Computed values

When a-Al2O3/a-InGaZn4O7 interface with a nearby oxygen vacancy (3.0 Å into the amorphous Al2O3 from interface 2, at a site bonded to 3 Al, Fermi level at the VBM of amorphous InGaZn4O7, against O2 molecules) is calculated with HISS (remark: one site in one model; includes a wider rearrangement of the stack; not converged with the cell's size; a lower structure may be missing; not checked against measurements), the formation energy (charge +2) is -0.63 eV. When a-InGaZnO (In:Ga:Zn = 3:1:1) with one O atom replaced by N (at an O site originally bonded to Ga at 1.85 Å, Ga at 1.95 Å, In at 2.16 Å, Fermi level at the conduction band minimum, against ½N2 and ½O2) is calculated with r2SCAN (remark: a learned potential made the glass; not checked against measurements, and a related check on crystals missed; a single hole may be bound too weakly; one site in one model), the formation energy (charge 0) is 4.20 eV.